[r2SCAN + T-matrix and Boltzmann transport] 3C-CSi, Bi_C, defect charge +1, concentration 1e20 cm⁻³, carrier-phonon scattering not included (remark: this method missed its lab check on dopants that give free carriers): mean phonon-defect scattering rate from the mass change alone (2 THz) = 5.7 ns⁻¹, mean phonon-defect scattering rate from the mass change alone (3 THz) = 90 ns⁻¹, mean phonon-defect scattering rate from the mass change alone (4 THz) = 950 ns⁻¹, mean phonon-defect scattering rate from the mass change alone (6 THz) = 120 ns⁻¹, mean phonon-defect scattering rate from the mass change alone (8 THz) = 63 ns⁻¹, mean phonon-defect scattering rate from the mass change alone (12 THz) = 79 ns⁻¹
[r2SCAN + T-matrix and Boltzmann transport] c-AsB, Ge_As, defect charge -1, concentration 1e20 cm⁻³, carrier-phonon scattering not included (remark: this method missed its lab check on dopants that give free carriers; the change in the bonds probably reaches beyond the atoms calculated): mean phonon-defect scattering rate from the mass change alone (1.5 THz) = 0.00022 ns⁻¹, mean phonon-defect scattering rate from the mass change alone (2 THz) = 0.00074 ns⁻¹, mean phonon-defect scattering rate from the mass change alone (3 THz) = 0.0047 ns⁻¹, mean phonon-defect scattering rate from the mass change alone (4 THz) = 0.027 ns⁻¹, mean phonon-defect scattering rate from the mass change alone (6 THz) = 0.20 ns⁻¹, mean phonon-defect scattering rate from the mass change alone (8 THz) = 0.27 ns⁻¹